compound	case	theory	EA [eV]
ordered HfS1.5Se0.5	free-standing 2D crystal, uniaxially strained in-plane by +1.5%, normal to a shortest lattice vector	RPBE	4.94